{"formula": "surface step SiI(ads) → I(ads) + Si(ads) on TaSi2(10-12) with Si termination", "xc": "RPBE//rev-vdW-DF2", "remark": "not checked against measurements; the surface itself rearranges", "ΔE of reaction with adsorbates at infinite separation [eV]": -0.03}
{"formula": "a-Al2O3 (7.2 OH/nm²)", "case": "reaction Mo(CO)6 → Mo(CO)5* + CO at a full inhibitor layer of methanethiol (bound by MeSH + OH* → CH3S* + H2O; 4.5 per nm²), surface cell area 1.11 nm²", "xc": "r2SCAN+rVV10", "remark": "not checked against measurements; one patch of a glass that a learned potential made; the slab has a lower form", "ΔE_rxn (separated reactants → adsorbed products) [eV]": 1.29, "ΔE, separated reactants → separated products [eV]": 1.45}
{"formula": "the reaction Mo(HBr)(NH)Br2* → Mo(NH)Br2* + HBr* on Mo/N-terminated β-Mo2N(001)", "xc": "optB88-vdW//rev-vdW-DF2", "remark": "this method puts whole depositions too far uphill", "ΔE of reaction with adsorbates at infinite separation [eV]": -0.16}
{"formula": "Al(CH2CHCH2)(C2H5)* → Al(C2H5)* + CH2CHCH2* on Al/Ni-terminated NiAl(110)", "xc": "r2SCAN+rVV10//rev-vdW-DF2", "remark": "this method puts whole depositions too far uphill", "ΔE of reaction with adsorbates at infinite separation [eV]": -0.06}
{"formula": "loss of one Cl atom from adsorbed AlCl3I to the surface, forming AlCl2I* and Cl*, on Al-terminated CuAl2(001) (θ phase)", "xc": "rev-vdW-DF2", "remark": "this method puts whole depositions too far uphill", "ΔE of reaction with adsorbates at infinite separation [eV]": -0.13}
{"formula": "methylated amorphous SiO2 as a model for SiOCH, with 2.8 Si–CH3 nm⁻² and 1.4 OH nm⁻²", "case": "reaction O-H* + Ru(C6H6)(chd) → O-Ru(C6H6)(chd·H)* (Ru(C6H6)(chd) = (benzene)(1,3-cyclohexadiene)ruthenium) at a full inhibitor layer of acetic acid (bound by AcOH + OH* → C2H3O2* + H2O; 0.7 per nm²), surface cell area 1.45 nm²", "xc": "optB88-vdW//r2SCAN+rVV10", "remark": "not checked against measurements; one patch of a glass that a learned potential made; the slab may have a lower form", "ΔE_rxn (separated reactants → adsorbed products) [eV]": 0.34}
{"formula": "chlorine loss from adsorbed SiHCl3 (SiHCl3* → SiHCl2* + Cl*) on the Si/Ti-terminated C54-TiSi2(131) slab with bulk axes a < b < c", "xc": "RPBE//rev-vdW-DF2", "remark": "not checked against measurements", "ΔE of reaction with adsorbates at infinite separation [eV]": -1.89}
{"formula": "hydroxylated wurtzite ZnO(0001), with 5.6 bridging OH per nm²", "case": "reaction O-H* + O-GaEt2* → (O)2GaEt* + C2H6 (later ligand exchange; following O-H* + GaEt3 → O-GaEt2* + C2H6; the grafted Ga is bonded to one O and one OH of the surface), 1.08 nm² cell", "xc": "HSE06-D3(BJ)//r2SCAN+rVV10", "remark": "not checked against measurements; may be largely strain; the polar slab has an unscreened field", "E_rxn to fully separated products [eV]": 0.91, "reaction energy ΔE before by-product desorption, products adsorbed [eV]": 0.55, "desorption energy of the gas-phase product [eV]": 0.36}